First-principles data

| Compound | Symmetry | System | Method | Remark | E_f [eV] |
|---|---|---|---|---|---|
| CaIn5O8 | F-43m | neutral vacant Ca site (VCa), 56-atom simulation cell, with respect to the elemental phases | MS0 | doubtful: it includes the strain energy of another functional's geometry | 4.52 |